DFT results

monoclinic Cu₂ZnSnTeSe₃ (Cm, #8) was studied in HSEsol, where its mean atomic volume equals 24 Å^3/atom.